First-principles data

When a (100) slab of gallium aluminum phosphide (Ga2AlP3) (No. 44) (7.7 Å thick film) is calculated with RPBE+D3, the surface energy is 0.96 J/m².
We ran PBE+SOC on SnSiGeC3 (Cm) (remark: doubtful: it includes the strain energy of another functional's geometry) and found that its energy of mixing from SnSi2C3 and SnGe2C3 in the P3m1 structure is -1.640 meV/atom.
When Sr4HfZrTi2O12 (I4/mmm) is calculated with LAK, the calculated band gap is 2.94 eV.
When the (110) surface of W (Im-3m) (4.5 Å film) is calculated with DFT (PBEsol), the surface energy is 3.42 J/m². When W (bcc, Im-3m) is measured, the mean surface energy is 2.8 J/m².
When half-Heusler MgCuSn (110) (4.4 Å thick film) is calculated with DFT-LDA, the work function is 4.38 eV.
We ran DFT (PBE) on a (010) slab of bismuth antimonide (BiSb) (No. 11) (13.4 Å thick film) and found that its mean distance to the nearest neighbour is 2.945 Å, its distance between the film's outermost nuclei is 11.45 Å and its shortest distance between two atoms is 2.868 Å.
We ran DFT (PBE) on tin germanide (SnGe) (No. 216) and found that its Poisson's ratio (Hill average) is 0.240, its longitudinal speed of sound in a polycrystal is 3.971 km/s, its transverse speed of sound in a polycrystal is 2.324 km/s and its elastic Debye temperature is 246.8 K.
When TiPBr (No. 156) is calculated with PET-OMat-S+D3(BJ) (machine-learned potential), the formation energy is -0.90 eV per atom.